First-principles data

[DFT-PBEsol] zinc-blende CaO: average lattice thermal conductivity at 300 K = 45.84 W/(m K), average κ_L at 300 K (isotopically pure) = 47.20 W/(m K); vs measured: CaO (Fm-3m): thermal conductivity 14 W/(m K) (ceramic, pore-free)
[SevenNet-0 (machine-learned potential)] CaCu2Se2 (P-3m1): lowest zone-center optical phonon frequency (negative if imaginary) = 44.05 cm-1
[PET-MAD-S 1.6 (machine-learned potential)] cubic ZnPdRhAg (F-43m): shear modulus (VRH average) = 37.01 GPa, VRH Young's modulus = 102.9 GPa, c11 = 175.0 GPa, c12 = 146.3 GPa, c44 = 68.43 GPa, Poisson's ratio from the Hill-averaged bulk and shear moduli = 0.390
[DFT-PBEsol] hexagonal Zr₄C₂SbTe (P-6m2): c44 = 118.3 GPa, Poisson's ratio from the Hill-averaged bulk and shear moduli = 0.280, longitudinal acoustic velocity (polycrystalline average) = 5.755 km/s, v_t (polycrystal) = 3.183 km/s, Debye temperature derived from elastic moduli = 406.1 K